First-principles data

1. HfGeTi2O8 (space group I-4m2, tetragonal): GGA-PBEsol mh* (harmonic average over directions) 1.943 m₀
2. SiCO4 (space group C2221, orthorhombic): GGA-PBEsol mh* (harmonic average over directions) 1.918 m₀, Hill shear modulus 63.10 GPa, isotropic Young's modulus in the Voigt–Reuss–Hill (VRH) scheme 135.3 GPa
3. ordered Al0.5Ga0.5Sb (space group Cm, monoclinic): r2SCAN meta-GGA mh* (harmonic average over directions) 0.152 m₀
4. HfZrVTiO8 (space group Cmm2, orthorhombic): PBEsol+U (remark: doubtful) mh* (harmonic average over directions) 2.166 m₀